Simulation summary

| crystal | space group | system | theory | remark | relaxation volume in charge state 0 [Å3] | strain derivative of the formation energy in charge state 0 under tensile biaxial strain in the (001) plane [meV/%] | formation energy change per unit tensile strain under [100] uniaxial stress, defect charge 0 [meV/%] |
|---|---|---|---|---|---|---|---|
| IGZO | P2/m, no. 10 | (Li_Zn–Ga_Zn) defect complex, ordered cation arrangement, most stable geometry at each charge q | DFT-r2SCAN | not checked against measurements | -4.4 | 33 | 13 |